Crystal & Space group & System & Method & Remark & Result \\
\hline
uncovered (111) face of iridium & - & C atom (in C14H17Ru; bonded to H, 2 C and Ru, and to Ir of the surface) of the adsorbed product of the step Ru(EtCp)2 → C14H17Ru* + H* (Ru(EtCp)2 dissociates at a C-H bond of an ethyl's CH3), coverage 0.98 per nm² & PBEsol ΔSCF on r2SCAN+rVV10 geometries & not checked against measurements; the product may have lower forms & shift in carbon 1s binding energy from that of carbon bonded to H, 2 C and Ru in gaseous bis(ethylcyclopentadienyl)ruthenium, 1.43, 1.43 and 2.18 Å from its non-hydrogen neighbors, once the adsorbate-free surface's work function is added 0.38 eV \\
α-Al2O3 & R-3c & C on Al's site next to a vacancy of O, charge +1, atom: C with 2 O at 1.34 to 1.35 Å, part of the defect & r2SCAN ΔSCF & such values missed their lab check; less sure, as charge may have moved towards the hole & C 1s XPS chemical shift vs. C on the Al site (q = +1) -3.35 eV; final-state contribution to the C 1s core-level shift relative to C on the Al site in charge state +1 -0.50 eV \\